Calculated properties

We ran SevenNet-l3i5 (machine-learned potential) on KGdRu2O6 (P4/mmm) and found that its Hill-averaged shear modulus GH is 59.22 GPa, its VRH-averaged elastic modulus E is 159.9 GPa, its elastic constant C11 is 287.4 GPa, its elastic constant C12 is 103.0 GPa, its elastic constant C13 is 138.6 GPa and its elastic constant C33 is 260.0 GPa.
We ran MACE-MPA-0 (machine-learned potential) on SrCaSn2O6 (P4/mmm) and found that its Hill-averaged shear modulus GH is 82.60 GPa, its VRH-averaged elastic modulus E is 208.4 GPa, its elastic constant C11 is 279.7 GPa, its elastic constant C12 is 79.65 GPa, its elastic constant C13 is 77.46 GPa and its elastic constant C33 is 282.8 GPa.
When Mn2Fe3Al4 (P-3m1) is calculated with MACE-MPA-0 (machine-learned potential), the Hill-averaged shear modulus GH is 68.14 GPa, the VRH-averaged elastic modulus E is 173.9 GPa, the elastic constant C11 is 259.2 GPa, the elastic constant C12 is 89.28 GPa, the elastic constant C13 is 51.53 GPa and the elastic constant C33 is 263.8 GPa.
We ran MACE-MPA-0 (machine-learned potential) on Sc3HfAg4 (P4/mmm) and found that its Hill-averaged shear modulus GH is 32.32 GPa, its VRH-averaged elastic modulus E is 85.45 GPa, its elastic constant C11 is 100.8 GPa, its elastic constant C12 is 67.75 GPa, its elastic constant C13 is 69.05 GPa and its elastic constant C33 is 106.7 GPa.